{"compound": "Hf5Fe3", "space_group": "P4/mmm, No. 123", "method": "r2SCAN", "plasma frequency [eV]": 3.23, "rms Fermi velocity [×10⁵ m/s]": 3.35, "resistivity times mean free path [×10⁻¹⁶ Ω m²]": 18.6, "lowest plasma frequency [eV]": 2.48, "highest plasma frequency [eV]": 3.55, "resistivity times mean free path along best axis [×10⁻¹⁶ Ω m²]": 15.7}
{"compound": "Ag2Au2Zn", "space_group": "Cmc21", "method": "r2SCAN", "plasma frequency [eV]": 6.48, "rms Fermi velocity [×10⁵ m/s]": 10.6, "resistivity times mean free path [×10⁻¹⁶ Ω m²]": 13.2, "lowest plasma frequency [eV]": 5.94, "highest plasma frequency [eV]": 7.21, "resistivity times mean free path along best axis [×10⁻¹⁶ Ω m²]": 10.9}
{"compound": "BaSn2Sb2", "space_group": "I4/mmm, No. 139", "method": "r2SCAN+rVV10", "plasma frequency [eV]": 4.98, "rms Fermi velocity [×10⁵ m/s]": 8.01, "resistivity times mean free path [×10⁻¹⁶ Ω m²]": 17.6, "lowest plasma frequency [eV]": 1.53, "highest plasma frequency [eV]": 6.01, "resistivity times mean free path along best axis [×10⁻¹⁶ Ω m²]": 12.4}
{"compound": "Zn4Ga2Al", "space_group": "R-3m, No. 166", "method": "r2SCAN", "plasma frequency [eV]": 9.25, "rms Fermi velocity [×10⁵ m/s]": 13.4, "resistivity times mean free path [×10⁻¹⁶ Ω m²]": 8.24, "lowest plasma frequency [eV]": 8.85, "highest plasma frequency [eV]": 9.98, "resistivity times mean free path along best axis [×10⁻¹⁶ Ω m²]": 7.82}
{"compound": "SrIrZnSn", "space_group": "R3m, No. 160", "method": "r2SCAN", "plasma frequency [eV]": 3.76, "rms Fermi velocity [×10⁵ m/s]": 7.24, "resistivity times mean free path [×10⁻¹⁶ Ω m²]": 26.4, "lowest plasma frequency [eV]": 1.94, "highest plasma frequency [eV]": 4.39, "resistivity times mean free path along best axis [×10⁻¹⁶ Ω m²]": 19.3}
{"compound": "Ba3IrIn3", "space_group": "C2/m, No. 12", "method": "r2SCAN", "plasma frequency [eV]": 2.53, "rms Fermi velocity [×10⁵ m/s]": 3.82, "resistivity times mean free path [×10⁻¹⁶ Ω m²]": 31.0, "lowest plasma frequency [eV]": 1.45, "highest plasma frequency [eV]": 3.67, "resistivity times mean free path along best axis [×10⁻¹⁶ Ω m²]": 15.5}
{"compound": "MnHf3Se8", "space_group": "R-3m, No. 166", "method": "r2SCAN+rVV10", "plasma frequency [eV]": 1.50, "rms Fermi velocity [×10⁵ m/s]": 3.65, "resistivity times mean free path [×10⁻¹⁶ Ω m²]": 83.7, "lowest plasma frequency [eV]": 0.90, "highest plasma frequency [eV]": 1.73, "resistivity times mean free path along best axis [×10⁻¹⁶ Ω m²]": 64.2}
{"compound": "Ba2MgAu3", "space_group": "Fmmm", "method": "r2SCAN", "plasma frequency [eV]": 4.12, "rms Fermi velocity [×10⁵ m/s]": 5.12, "resistivity times mean free path [×10⁻¹⁶ Ω m²]": 17.1, "lowest plasma frequency [eV]": 3.06, "highest plasma frequency [eV]": 4.56, "resistivity times mean free path along best axis [×10⁻¹⁶ Ω m²]": 14.6}
{"compound": "HfNb2Mo", "space_group": "P4/mmm, No. 123", "method": "r2SCAN", "plasma frequency [eV]": 6.12, "rms Fermi velocity [×10⁵ m/s]": 4.65, "resistivity times mean free path [×10⁻¹⁶ Ω m²]": 6.69, "lowest plasma frequency [eV]": 5.26, "highest plasma frequency [eV]": 6.51, "resistivity times mean free path along best axis [×10⁻¹⁶ Ω m²]": 5.86}
{"compound": "Y2Ga3Al2", "space_group": "Cmcm, No. 63", "method": "r2SCAN", "plasma frequency [eV]": 3.75, "rms Fermi velocity [×10⁵ m/s]": 4.54, "resistivity times mean free path [×10⁻¹⁶ Ω m²]": 16.5, "lowest plasma frequency [eV]": 2.33, "highest plasma frequency [eV]": 4.86, "resistivity times mean free path along best axis [×10⁻¹⁶ Ω m²]": 10.1}
{"compound": "Sc3Zn4Al2", "space_group": "C2/m, No. 12", "method": "r2SCAN", "plasma frequency [eV]": 3.92, "rms Fermi velocity [×10⁵ m/s]": 4.39, "resistivity times mean free path [×10⁻¹⁶ Ω m²]": 15.0, "lowest plasma frequency [eV]": 3.56, "highest plasma frequency [eV]": 4.26, "resistivity times mean free path along best axis [×10⁻¹⁶ Ω m²]": 13.0}
{"compound": "AgAu6Bi", "space_group": "P4/mmm, No. 123", "method": "r2SCAN", "plasma frequency [eV]": 5.70, "rms Fermi velocity [×10⁵ m/s]": 8.86, "resistivity times mean free path [×10⁻¹⁶ Ω m²]": 14.1, "lowest plasma frequency [eV]": 5.60, "highest plasma frequency [eV]": 5.75, "resistivity times mean free path along best axis [×10⁻¹⁶ Ω m²]": 14.0}
{"compound": "La4Y3ScSe8", "space_group": "R-3m", "method": "r2SCAN+rVV10", "plasma frequency [eV]": 4.91, "rms Fermi velocity [×10⁵ m/s]": 6.73, "resistivity times mean free path [×10⁻¹⁶ Ω m²]": 14.6, "lowest plasma frequency [eV]": 4.81, "highest plasma frequency [eV]": 5.10, "resistivity times mean free path along best axis [×10⁻¹⁶ Ω m²]": 13.4}
{"compound": "Ga6Al", "space_group": "P4/nbm, No. 125", "method": "r2SCAN", "plasma frequency [eV]": 6.49, "rms Fermi velocity [×10⁵ m/s]": 9.16, "resistivity times mean free path [×10⁻¹⁶ Ω m²]": 11.4, "lowest plasma frequency [eV]": 6.36, "highest plasma frequency [eV]": 6.55, "resistivity times mean free path along best axis [×10⁻¹⁶ Ω m²]": 11.2}
{"compound": "Mg3PtGa3Si2", "space_group": "P-62m, No. 189", "method": "r2SCAN", "plasma frequency [eV]": 4.48, "rms Fermi velocity [×10⁵ m/s]": 8.75, "resistivity times mean free path [×10⁻¹⁶ Ω m²]": 22.5, "lowest plasma frequency [eV]": 4.03, "highest plasma frequency [eV]": 5.26, "resistivity times mean free path along best axis [×10⁻¹⁶ Ω m²]": 17.7}
{"compound": "La2CrPdAs2O2", "space_group": "P-4m2, No. 115", "method": "r2SCAN", "plasma frequency [eV]": 2.12, "rms Fermi velocity [×10⁵ m/s]": 2.76, "resistivity times mean free path [×10⁻¹⁶ Ω m²]": 35.2, "lowest plasma frequency [eV]": 0.05, "highest plasma frequency [eV]": 2.60, "resistivity times mean free path along best axis [×10⁻¹⁶ Ω m²]": 23.5}